Computed values

r²SCAN run on V2Ni6Ir (C2/m) finished: mean V Bader volume = 9.0 Å^3, mean Ni Bader volume = 11.2 Å^3, mean Ir Bader volume = 16.8 Å^3